DFT results

Crystal & Space group & Case & Theory & Remark & Result \\
\hline
Al4PAs2Sb & I-4 & - & DFT (r2SCAN) & - & effective mass of electrons 0.29 m_e \\
HfNi3Zn4 & I4/mmm & on the lattice of HfTi3Zn4 & DFT (r2SCAN) & without LO-TO splitting & top zone-centre optical mode 213 1/cm \\
IrCs2ClBr5 & I4mm & - & DFT (PBEsol) & - & a 7.365 angstrom; unit cell dimension c 10.62 angstrom; density ρ 5.146 g/cc; average distance from each atom to its closest neighbor 2.710 angstrom \\
InSnAu4 & Cmmm & - & DFT (r2SCAN) & - & formation energy -0.11 eV atom⁻¹ \\